First-principles data

MnAu2 (I4/mmm)
functional: HISS
atomic volume: 17 Å³/atom

Cd3FeCu2O6 (C2/m)
functional: DFT (r2SCAN)
atomic volume: 12 Å³/atom

NbVO5 (Pnma)
functional: PET-OMAD-S (machine-learned potential)
atomic volume: 17 Å³/atom

Cu3SeS (R3)
functional: DFT (PBEsol)
atomic volume: 15 Å³/atom